compound; space group; functional; offset of the lowest direct gap above the band gap computed with DD-r²SCANH [eV]
ordered Mg0.5Zn0.5Te; P-4m2, tetragonal; DD-r²SCANH with spin-orbit coupling; 0.00